DFT results

a-InGaZnO4, H atom (neighbours Zn at 1.64 Å (which has 3 O), In at 2.08 Å (6 O); nearest O at 2.41 and 2.65 Å) at an O vacancy with one H 4.2 Å away (charge -1; as H on metal; the missing O was bonded to 2 In, 1 Ga and 1 Zn; the metals nearest to the vacant site are In at 1.6 Å, In at 2.0 Å, Zn at 2.2 Å, Ga at 3.3 Å and Ga at 3.4 Å) | HSE06 on r2SCAN geometries (remark: such values missed their lab check, which had only other elements; a learned potential made the glass; metals trap two of the electrons, and in HSE06 such forms are almost never as stable as charge +1) | quadrupole coupling C_Q of ²H 0.073 MHz | field-gradient asymmetry η 0.06
pristine Pt(111) surface, reaction SiH2Cl* → SiH2* + Cl* (further dissociation; following SiH2Cl2 → SiH2Cl* + Cl*; the grafted Si is bonded to one Pt of the surface), periodic surface cell, 1.07 nm² | RPBE//r2SCAN+rVV10 (remark: not checked against measurements; its electronic state is in doubt) | reaction energy 0.19 eV | reaction energy (to the product, at the best site found) 0.32 eV